Calculated properties

DFT (PBE) run on U7Sn2B10 in P-3m1 finished: E_f = -0.5 eV atom⁻¹